DFT results

Task: estimate the r2SCAN+U result for Cr₂O₈SrY (F222).
Answer: principal EFG component Vzz at the Sr site -0.73 ×10²¹ V/m², quadrupole asymmetry parameter for strontium 0.73, Sr quadrupolar coupling constant CQ (absolute value) 5.41 MHz, frequency of the uppermost Sr NQR line 0.861 MHz, principal EFG component Vzz at the Y site 4.84 ×10²¹ V/m² and quadrupole asymmetry parameter for yttrium 0.03